Computed values

Q: What does r2SCAN give for Sr4Ca4Mg in I4/mmm?
A: The interband ε2 (3 eV) is 2.5 and the interband ε2 (5 eV) is 2.0.

Task: estimate the r2SCAN result for LaAuPb in P63/mmc.
Answer: interband ε2 (0.5 eV) 13, interband ε2 (0.75 eV) 53, interband ε2 (1 eV) 45, interband ε2 (1.25 eV) 36, interband ε2 (1.5 eV) 26 and interband ε2 (2 eV) 18

Q: What does r2SCAN give for SrIrCuGe₂ in #119?
A: The interband ε2 (3 eV) is 11 and the interband ε2 (5 eV) is 6.6.

Task: estimate the r2SCAN result for RhPtZn₆ in #25.
Answer: interband ε2 (3 eV) 11 and interband ε2 (5 eV) 7.9

Task: estimate the r2SCAN result for triiron aluminide in #223.
Answer: interband ε2 (0.5 eV) 74, interband ε2 (0.75 eV) 39, interband ε2 (1 eV) 24, interband ε2 (1.25 eV) 25, interband ε2 (1.5 eV) 27 and interband ε2 (2 eV) 21

Task: estimate the r2SCAN result for Hf₂NiSn in #11.
Answer: interband ε2 (0.5 eV) 65, interband ε2 (0.75 eV) 44, interband ε2 (1 eV) 29, interband ε2 (1.25 eV) 20, interband ε2 (1.5 eV) 18 and interband ε2 (2 eV) 12

Task: estimate the r2SCAN result for Ti₂Pt₉Zn in #123.
Answer: interband ε2 (0.5 eV) 23, interband ε2 (0.75 eV) 30, interband ε2 (1 eV) 42, interband ε2 (1.25 eV) 46, interband ε2 (1.5 eV) 39 and interband ε2 (2 eV) 46

Q: What does r2SCAN give for AgAu2Zn2 in C2/m?
A: The interband ε2 (3 eV) is 6.5 and the interband ε2 (5 eV) is 4.1.

Task: estimate the r2SCAN result for Mg₂NbB₆ in #191.
Answer: interband ε2 (3 eV) 14 and interband ε2 (5 eV) 11

Q: What does r2SCAN give for Ba2SrCa in Pmmm?
A: The interband ε2 (3 eV) is 2.9 and the interband ε2 (5 eV) is 1.9.

Task: estimate the r2SCAN result for Pd₂PtCu in #65.
Answer: interband ε2 (3 eV) 9.1 and interband ε2 (5 eV) 4.8

Q: What does r2SCAN give for SrBi(CO₃)₂ in #15?
A: The interband ε2 (0.5 eV) is 0.29, the interband ε2 (0.75 eV) is 0.06, the interband ε2 (1 eV) is 0.03, the interband ε2 (1.25 eV) is 0.02, the interband ε2 (1.5 eV) is 0.01 and the interband ε2 (2 eV) is 0.01.

Task: estimate the r2SCAN result for LaNiIn in C2/m.
Answer: interband ε2 (3 eV) 14 and interband ε2 (5 eV) 7.2

Q: What does r2SCAN give for Y₃Pt₂Ga₄ in #12?
A: The interband ε2 (3 eV) is 11 and the interband ε2 (5 eV) is 8.5.

Task: estimate the r2SCAN result for SrTcPH in P4/nmm.
Answer: interband ε2 (3 eV) 7.1 and interband ε2 (5 eV) 5.2

Q: What does r2SCAN give for Sc5Mg4Ti in P4/mmm?
A: The interband ε2 (0.5 eV) is 62, the interband ε2 (0.75 eV) is 44, the interband ε2 (1 eV) is 36, the interband ε2 (1.25 eV) is 26, the interband ε2 (1.5 eV) is 19 and the interband ε2 (2 eV) is 14.

Q: What does r2SCAN give for YNi₂Ga₃ in #191?
A: The interband ε2 (0.5 eV) is 79, the interband ε2 (0.75 eV) is 26, the interband ε2 (1 eV) is 13, the interband ε2 (1.25 eV) is 9.5, the interband ε2 (1.5 eV) is 9.6 and the interband ε2 (2 eV) is 18.

Task: estimate the r2SCAN result for UAuGe in P63/mmc.
Answer: interband ε2 (0.5 eV) 38, interband ε2 (0.75 eV) 20, interband ε2 (1 eV) 21, interband ε2 (1.25 eV) 23, interband ε2 (1.5 eV) 25 and interband ε2 (2 eV) 22

Task: estimate the r2SCAN result for BaCu2 in P6/mmm.
Answer: interband ε2 (3 eV) 7.8 and interband ε2 (5 eV) 3.1

Task: estimate the r2SCAN result for Ta₆WAl in #200.
Answer: interband ε2 (3 eV) 18 and interband ε2 (5 eV) 11

Q: What does r2SCAN give for Ta3Sb in P4/mmm?
A: The interband ε2 (0.5 eV) is 45, the interband ε2 (0.75 eV) is 37, the interband ε2 (1 eV) is 33, the interband ε2 (1.25 eV) is 30, the interband ε2 (1.5 eV) is 31 and the interband ε2 (2 eV) is 24.

Q: What does r2SCAN+rVV10 give for 1T'-tantalum ditelluride in #12?
A: The interband ε2 (3 eV) is 9.2 and the interband ε2 (5 eV) is 11.

Q: What does r2SCAN give for ordered YIr₂Ga₁.₅Al₀.₅ in #115?
A: The interband ε2 (0.5 eV) is 50, the interband ε2 (0.75 eV) is 40, the interband ε2 (1 eV) is 25, the interband ε2 (1.25 eV) is 15, the interband ε2 (1.5 eV) is 21 and the interband ε2 (2 eV) is 23.

Task: estimate the r2SCAN result for Sc₂HfZr₆ in #12.
Answer: interband ε2 (3 eV) 14 and interband ε2 (5 eV) 7.0